## cubic GaAs, ruthenium at the gallium position, q = +1
HSE06 results
remark: from a small supercell, whose images affect the defect strongly
d_Ru–As (4 nearest As): 2.37 Å
Ru–As bond-stretching force constant (4 nearest As neighbours): 9.3 eV/Å²